DFT results

clean W(110), surface W atom (bonded to 10 W, and to In of the adsorbate; level with the adsorbate-free surface's top heavy atom; one of 4 alike) beside reacted InMe3 (split into CH3In (on W) and 2 × CH3 (on W)), adsorbate coverage of 0.88 per nm² by r2SCAN ΔSCF on r2SCAN+rVV10 geometries (remark: its lab check passed, but had no case like this; other products may be lower) -> core-level W 4f7/2 binding energy (from the Fermi level, calibrated to one measured line) 31.00 eV, core-level W 4f7/2 binding-energy shift (relative to the substrate's own line) -0.39 eV, initial-state part of the W 4f7/2 shift (relative to the substrate's own line) -0.22 eV, final-state (screening) part of the W 4f7/2 shift (relative to the substrate's own line) -0.17 eV